First-principles data

Formula; Symmetry; System; Theory; Result
tetragonal CdHg₂; No. 139; wavelength: 633, thickness: 10; DFT-r2SCAN; "chroma C* 4; share of sunlight that a flat surface absorbs 20 %; transmittance of daylight through a film 10 nm thick 27 %; width of the hyperbolic range of photon energy 0.00 eV; contrast of the reflectance between polarisations at 633 nm 22 points"
CoSe2Cl2; P2/m; wavelength: 2000, thickness: 10; r²SCAN+rVV10; "chroma C* 5; share of sunlight that a flat surface absorbs 61 %; transmittance of daylight through a film 10 nm thick 53 %; width of the hyperbolic range of photon energy 1.09 eV; contrast of the reflectance between polarisations at 2000 nm 67 points"
tetragonal BiPd₅CsS₂; No. 123; wavelength: 633, thickness: 10; r²SCAN+rVV10; "chroma C* 7; share of sunlight that a flat surface absorbs 54 %; transmittance of daylight through a film 10 nm thick 33 %; width of the hyperbolic range of photon energy 0.24 eV; contrast of the reflectance between polarisations at 633 nm 26 points"
hexagonal Zn₃Au₂Sr; No. 191; wavelength: 633, thickness: 10; DFT-PBEsol; "chroma C* 8; share of sunlight that a flat surface absorbs 25 %; transmittance of daylight through a film 10 nm thick 37 %; width of the hyperbolic range of photon energy 0.00 eV; contrast of the reflectance between polarisations at 633 nm 13 points"
YAu2Sn; Fm-3m; wavelength: 633, thickness: 10; DFT-PBE; "chroma C* 10; share of sunlight that a flat surface absorbs 31 %; transmittance of daylight through a film 10 nm thick 29 %; width of the hyperbolic range of photon energy 0.00 eV; contrast of the reflectance between polarisations at 633 nm 0 points"
cubic SnPdNb₆; No. 200; wavelength: 633, thickness: 10; DFT-r2SCAN; "chroma C* 5; share of sunlight that a flat surface absorbs 33 %; transmittance of daylight through a film 10 nm thick 14 %; width of the hyperbolic range of photon energy 0.00 eV; contrast of the reflectance between polarisations at 633 nm 0 points; mean absorption of a small sphere in water from 400 to 700 nm 11.0 μm² per μm³"
C40 Sn₂Hf; -; wavelength: 633, thickness: 10; DFT-r2SCAN; "chroma C* 1; share of sunlight that a flat surface absorbs 41 %; transmittance of daylight through a film 10 nm thick 18 %; width of the hyperbolic range of photon energy 0.00 eV; contrast of the reflectance between polarisations at 633 nm 6 points"
CuAl2; Pnma; wavelength: 633, thickness: 10; DFT-r2SCAN; "chroma C* 1; share of sunlight that a flat surface absorbs 22 %; transmittance of daylight through a film 10 nm thick 13 %; width of the hyperbolic range of photon energy 0.00 eV; contrast of the reflectance between polarisations at 633 nm 18 points; mean absorption of a small sphere in water from 400 to 700 nm 8.2 μm² per μm³"
tetragonal Al₄Pt₄Mg; No. 139; wavelength: 633, thickness: 10; DFT-PBE; "chroma C* 6; share of sunlight that a flat surface absorbs 33 %; share of daylight that a film 10 nm thick passes 30 %; width of the hyperbolic range of photon energy 0.16 eV"
cubic RhTe; No. 221; wavelength: 633, thickness: 10; DFT-PBEsol; "chroma C* 11; share of sunlight that a flat surface absorbs 37 %; share of daylight that a film 10 nm thick passes 20 %; width of the hyperbolic range of photon energy 0.00 eV"
trigonal Sc₂Lu₂NH₄; No. 164; wavelength: 720, thickness: 10; DFT-PBE; "chroma C* 9; share of sunlight that a flat surface absorbs 56 %; transmittance of daylight through a film 10 nm thick 44 %; width of the hyperbolic range of photon energy 0.08 eV; contrast of the reflectance between polarisations at 720 nm 2 points"
tetragonal Ag₃TaHf₂Lu₂; No. 123; wavelength: 633, thickness: 10; DFT-r2SCAN; "chroma C* 11; share of sunlight that a flat surface absorbs 37 %; transmittance of daylight through a film 10 nm thick 39 %; width of the hyperbolic range of photon energy 0.00 eV; contrast of the reflectance between polarisations at 633 nm 12 points"